Simulation summary

According to optB88-vdW, YScAuAg in F-43m has a formation energy of -0.62 eV/atom. At the PBEsol level, CdRh2Ba in R-3m, no. 166 shows an elastic constant C33 of 95.86 GPa, an elastic constant C44 of 9.85 GPa and a Poisson's ratio (Hill average) of 0.331.